Computed values

compound  space group  system  functional  Θ_D (elastic) [K]
Ti3WRu4  Pmmm  -  GGA-PBEsol  402.6
CaCdSi2N4  I-4  -  GGA-PBEsol  580.1
trigonal NaLuPoTe  #156  SL with (m, n) = (3, 3)  GGA-PBEsol  172.4
trigonal Sc₂InAl₃N₆  #156  -  GGA-PBEsol  818.0
hexagonal LaGaAl  #187  -  HSE  366.9
cubic Ba₃SnTe₄  #221  -  GGA-PBEsol  172.9
tetragonal YAuCu  #107  -  GGA-PBEsol  218.5
monoclinic Sn₇Ge₆Pb₃  #6  -  SevenNet-l3i5 (machine-learned potential)  130.7
Hf2ZrIn  P4/mmm  -  GGA-PBEsol  251.4
rhombohedral BaPbSe₂  #166  -  GGA-PBEsol  200.0
RbKLi2Se2  P4mm  -  PBEsol+D3(BJ)  242.8
tetragonal RbCs₂NbO₄  #121  -  GGA-PBEsol  147.8